First-principles data

tetragonal ordered Cd0.5Zn0.5GeP2 [I-4, #82], In_Ge by r2SCAN, against HSE06's band edges → acceptor level above the VBM 0.08 eV, energy separation between the deepest defect level and the nearest band edge 0.08 eV
HoCd [Pm-3m] by RPA on RPBE's orbitals, for r2SCAN's lowest face → surface formation energy calculated within the random-phase approximation (RPA) 1.22 J/m2
BaMg2O3 [Immm], interstitial Co by r2SCAN, against HSE06's band edges → donor ionization energy 1.34 eV, acceptor level above the VBM 4.40 eV, energy separation between the deepest defect level and the nearest band edge 1.42 eV
tetragonal AgHg2GaS4 [I-42m, #121] by the study of doping limits (r2SCAN+rVV10, against HSE06's band edges) → n-type Fermi-level limit below E_C -0.11 eV, p-type Fermi-level pinning energy above the valence-band maximum 0.56 eV
Li4Ag4In [I4/mmm], (301) surface by r2SCAN meta-GGA → surface energy per unit area 0.8 J/m2
tetragonal YPtAl5 [P4/mmm, #123] by r2SCAN meta-GGA → minimum anti-site pair energy 1.94 eV
tetragonal Ti4N5(130) surface [I4/m, #87] by r2SCAN+rVV10 → workfunction 3.8 eV
orthorhombic TiRuAs(110) surface [Ima2, #46] by RPBE (remark: on (110), next to Ru and Ti, at a higher saddle than the lowest, with the bond at 1.23 Å) → RPBE transition-state energy for H2 dissociation 0.08 eV